First-principles data

| Compound | Symmetry | Functional | Remark | Incompressibility [GPa] |
|---|---|---|---|---|
| cubic Ba2O6TaTi | Fm-3m, #225 | DFT-PBEsol | - | 181 |
| trigonal Al6AsN4P | P3m1, #156 | SevenNet-0 (machine-learned potential) | doubtful: it relaxed to a cell whose proportions differ from the given one's by over 8% | 125 |